At the PET-OMat-S (machine-learned potential) level, the Sc-Zr-Rh compound ScZrRh₆ (P4/mmm) shows a volume of 15.3 Å³/atom.

According to DFT-HSE06, Si₄PN₃ (C2/m) has a volume of 14.1 Å³/atom.